We ran rev-vdW-DF2 on NiCp(NO) adsorbed on Al/Ni-terminated NiAl(110) precovered with 6.4 CH3 per nm² (0.94 nm² cell) and found that its longest Ni-C bond length within the adsorbate is 2.23 Å, its longest C-C bond length within the adsorbate is 1.44 Å, its Ni-N bond length within the adsorbate is 1.83 Å and its N-O bond length within the adsorbate is 1.48 Å.